Formula; System; Functional; Remark; −k_B d ln k_des/d(1/T) of the gaseous product at 250 °C [eV]; log10 of the first-order rate constant for desorption of the gaseous product in s⁻¹ at 250 °C
amorphous HfO2 with 6.7 OH/nm²; "reaction CHO2* + H2O → HCOOH + OH* at a full inhibitor layer of HCOOH (bound by HCOOH + OH* → CHO2* + H2O; 6.7 per nm²), 1.19 nm² surface unit cell, gas-phase pressure of 10 Pa"; transition-state theory on optB88-vdW//r2SCAN+rVV10; "r2SCAN+rVV10 missed its lab check on layers' densities and losses; one patch of a glass that a learned potential made; with estimated vibrations"; 0.71; 11.7